formula; space group; functional; valence spin splitting [meV]; valence spin splitting coefficient α [eV Å]; conduction spin splitting [meV]; conduction spin splitting coefficient α [eV Å]
NaCu3O2; Ibam; r2SCAN with spin–orbit coupling; 0.00; 0.00; 0.00; 0.00